First-principles data

At the HSE06-D3(BJ)//r2SCAN+rVV10 with a ωB97M-V cluster correction level, the reaction O-Ge(OMe)3* + Te(SiMe3)2 → O-Ge(OMe)2(Te(SiMe3))* + SiMe3(OMe) (ligand swap with a co-reactant; following O-H* + Ge(OMe)4 → O-Ge(OMe)3* + MeOH; the grafted Ge is bonded to one O of the surface) on α-cristobalite SiO2(101) surface with 4.9 single silanol groups/nm² (periodic cell with a 1.63 nm² cross section) (remark: not checked against measurements) shows a pre-reaction adsorption energy (negative = energetically favorable) of -0.97 eV, an E_rxn (non-interacting reactants to non-interacting products) of -1.17 eV, an energy of the adsorbed products relative to the separated reactants, prior to desorption of -1.73 eV and a gaseous product desorption energy of 0.55 eV.

According to rev-vdW-DF2//r2SCAN+rVV10, the etch step Cl2(g) → Cl (held as an anion, near the surface but with no covalent bond to it) + Cl (on the site's neighbour Si), with the surface's Si-Si parted, and Si-H formed (the first reaction of Cl2 near the Si-Si chain bond of (*Si)(*SiH)2SiH) on H/Si(110) at a coverage of one H on every top-layer Si atom (periodic slab with a lateral area of 1.25 nm²) (remark: not checked against measurements) has an energy of adsorption before reaction (negative = favourable) of -0.23 eV.